According to RPBE//r2SCAN+rVV10, the removal of one surface atom as SiBr4(g) on initially unpassivated, dimerized silicon (100) in the buckled p(2×2) structure, after adsorbing 10.2 bromine atoms per nm² (1.18 nm² surface cell) (remark: not checked against measurements; a rebuilt layer, which a real surface needn't reach; an upper bound) has a removal energy (at the easiest site found, with any ligands taken from the surface) of -0.80 eV.